crystal; space group; theory; remark; result
tetragonal Sc₆Ni₃Zn₂; I4/mmm, tetragonal; r2SCAN meta-GGA; the magnetic order is undecided; "maximum on-site magnetic moment 0.26 μ_B; J_s 0.05 T; absolute spin polarisation at the Fermi level 12 %; energy gain of the FM state over the most stable alternative spin configuration 0.0 meV per magnetic atom"
cubic MgNi₂O₃; Fm3̄m, cubic; r2SCAN meta-GGA; -; "maximum on-site magnetic moment 1.59 μ_B; J_s 0.00 T; energy gain of the FM state over the most stable alternative spin configuration -132 meV per magnetic atom"
PbGd15O24; P-1; r2SCAN meta-GGA; the magnetic order is undecided; "maximum on-site magnetic moment 6.86 μ_B; J_s 0.00 T; energy gain of the FM state over the most stable alternative spin configuration -4.6 meV per magnetic atom"
monoclinic NiPt₆Ga₂; C2/m, monoclinic; r2SCAN meta-GGA; -; "maximum on-site magnetic moment 1.04 μ_B; J_s 0.00 T; absolute spin polarisation at the Fermi level 0.00 %; energy gain of the FM state over the most stable alternative spin configuration -22 meV per magnetic atom"